{"formula": "NiFe3B2", "sg": "Fmm2", "xc": "PET-OMat-S (machine-learned potential)", "formation energy [eV/atom]": -0.27}